compound & symmetry & system & theory & result \\
\hline
MnCH$_3$PO$_3$·H$_2$O & Pnma & - & r2SCAN+rVV10 & gain of the lowest order found, collinear or not, over the try's own 0.0 meV per magnetic atom; gain of a non-collinear order with the crystal held 0.0 meV per magnetic atom; gain of a non-collinear order over the lowest collinear one 0.0 meV per magnetic atom; gain of a non-coplanar order over the lowest flat or collinear one 0.0 meV per magnetic atom; lead of the lowest order, collinear or not, over parallel spins 14 meV per magnetic atom; magnetisation with spins free to turn 0.00 T \\
TiWN3 & Cmcm & - & r²SCAN & volume 11 Å³ per atom \\
BaCo$_2$GeO$_6$ & P$\bar{1}$ & spin-restricted & r2SCAN+U & density 5.40 g/cm³ \\
MnFe$_2$(311) surface & Fd$\bar{3}$m & - & r²SCAN & surface energy 2.0 J/m² \\